Simulation summary

Within r²SCAN ΔSCF, a Ga atom (with a share of the trapped electrons; neighbours O at 1.83, 1.86 and 1.86 Å; nearest metal In at 2.76 Å; 1.73 Å from the defect) at an O vacancy (charge 0; the missing O was bonded to 2 In and 1 Ga; nearest metals In at 1.6 Å, Ga at 1.7 Å, In at 2.2 Å, In at 3.1 Å and Zn at 3.5 Å) in amorphous In-Ga-Zn-O (In:Ga:Zn = 3:1:1) (remark: not checked against measurements; a learned potential made the glass) is found to have a core-level Ga 2p binding-energy shift (relative to its element's mean in the defect-free film) of -0.37 eV.
A Ga atom (with a share of the trapped electrons; neighbours O at 1.94, 1.94 and 1.96 Å; nearest metal Zn at 2.41 Å; 3.87 Å from the defect) at interstitial H (charge -1; as a hydroxyl; nearest metals Zn at 2.4 Å, Ga at 2.5 Å, Ga at 2.6 Å, Zn at 2.6 Å and Ga at 2.9 Å) in a-GaZnO (Ga:Zn = 1:1) was studied in LAK ΔSCF on r²SCAN geometries (remark: not checked against measurements; a learned potential made the glass; metals trap two of the electrons; without the cell's charged background, about 0.2 eV higher per unit of positive charge), where its core-level Ga 2p binding-energy shift (relative to its element's mean in the defect-free film) equals -0.32 eV.
A Ga atom (with a share of the trapped electrons; neighbours O at 1.85, 1.86 and 1.90 Å; nearest metal Ga at 2.39 Å; 3.2 Å from the defect) at interstitial H (charge -1; as a hydroxyl; nearest metals Ga at 2.5 Å, Ga at 2.5 Å, Ga at 2.5 Å, Zn at 2.6 Å and Ga at 3.2 Å) in amorphous Ga-Zn oxide (Ga:Zn = 5:1) was studied in r²SCAN ΔSCF (remark: not checked against measurements; a learned potential made the glass; metals trap two of the electrons; without the cell's charged background, about 0.2 eV higher per unit of positive charge), where its core-level Ga 2p binding-energy shift (relative to its element's mean in the defect-free film) equals -0.77 eV.
Within HSE06 ΔSCF on r²SCAN geometries, a Ga atom (neighbours O at 1.82, 1.86 and 1.86 Å; H at 1.61 Å; nearest metal Ga at 3.02 Å; 1.61 Å from the defect) at an O vacancy holding one H (charge -1; as H on metal; the missing O was bonded to 3 Ga; nearest metals Ga at 1.9 Å, Ga at 2.1 Å, Ga at 2.4 Å, Ga at 2.7 Å and Ga at 3.4 Å) in a-InGaO (In:Ga = 1:2) (remark: not checked against measurements; a learned potential made the glass; it may ionize in a larger cell; metals trap two of the electrons, and in HSE06 such forms are almost never as stable as charge +1; without the cell's charged background, about 0.2 eV higher per unit of positive charge) is found to have a core-level Ga 2p binding-energy shift (relative to its element's mean in the defect-free film) of -0.07 eV.
A Ga atom (neighbours O at 1.80, 1.80 and 1.83 Å; H at 1.69 Å; nearest metal Ga at 3.04 Å; 1.69 Å from the defect) at an O vacancy holding two H (charge +2; as one H on metal and a hydroxyl; the missing O was bonded to 2 Ga and 1 Zn; nearest metals Ga at 1.8 Å, Ga at 1.9 Å, Zn at 2.6 Å, Zn at 3.2 Å and Ga at 3.4 Å) in amorphous In-Ga-Zn-O (In:Ga:Zn = 1:3:6) was studied in HSE06 ΔSCF on r²SCAN geometries (remark: not checked against measurements; a learned potential made the glass; without the cell's charged background, about 0.2 eV higher per unit of positive charge), where its core-level Ga 2p binding-energy shift (relative to its element's mean in the defect-free film) equals 0.25 eV.
A Ga atom (with a share of the trapped electrons; neighbours O at 1.91, 1.91 and 1.94 Å; nearest metal Ga at 2.49 Å; 2.48 Å from the defect) at an O vacancy holding one H (charge -1; as H on metal; the missing O was bonded to 3 Ga; nearest metals Ga at 1.6 Å, Ga at 1.8 Å, Ga at 2.5 Å, Ga at 3.4 Å and Ga at 3.6 Å) in a-InGaO (In:Ga = 1:5) was studied in LAK ΔSCF on r²SCAN geometries (remark: not checked against measurements; a learned potential made the glass; metals trap two of the electrons, and in HSE06 such forms are almost never as stable as charge +1; without the cell's charged background, about 0.2 eV higher per unit of positive charge), where its core-level Ga 2p binding-energy shift (relative to its element's mean in the defect-free film) equals -0.65 eV.
A Ga atom (neighbours O at 1.83, 1.89 and 1.93 Å; H at 1.55 Å; nearest metal Ga at 3.11 Å; 1.55 Å from the defect) at an O vacancy with one H 3.8 Å away (charge -1; as H on metal; the missing O was bonded to 3 Ga; the metals nearest to the vacant site are Ga at 1.4 Å, In at 2.1 Å, Zn at 2.4 Å, Ga at 3.3 Å and Ga at 3.4 Å) in amorphous In-Ga-Zn-O (In:Ga:Zn = 1:3:2) was studied in r²SCAN ΔSCF (remark: not checked against measurements; a learned potential made the glass; metals trap two of the electrons, and in HSE06 such forms are almost never as stable as charge +1; without the cell's charged background, about 0.2 eV higher per unit of positive charge), where its core-level Ga 2p binding-energy shift (relative to its element's mean in the defect-free film) equals -0.25 eV.
A Ga atom (bonded to 1 H at 1.54 Å and 3 N at 1.96 to 2.01 Å; bonded to the added H; 0.6 Å into the GaN from the interface at the Ga face (0001) of GaN) at an O vacancy with added H (charge -1; 0.9 Å into the amorphous SiO2 from the interface at the Ga face (0001) of GaN) in a stack of slab of GaN with SiO2-covered polar faces was studied in HSE06 ΔSCF (remark: atoms' shifts narrowly missed their lab check; one small model of the interface; atoms move off their sites), where its core-level Ga 2p binding-energy shift (relative to the mean line inside the GaN without the defect) equals -0.92 eV.